| Compound | Symmetry | Theory | Result |
|---|---|---|---|
| WMoPt2 | I4/mmm | PBEsol | softest optical mode frequency at q = 0 (negative if unstable) 88.21 cm-1; 300 K lattice-scattering resistivity in the basal plane 28.02 μΩ cm; phonon-induced electrical resistivity in the c direction at 300 K 21.74 μΩ cm; electron-phonon coupling parameter 0.515; electronic mean free path at T = 300 K 4.972 nm |
| LaAg<sub>2</sub>GeSi | #107 | PBEsol | mean atomic volume 19.6 Å³/atom |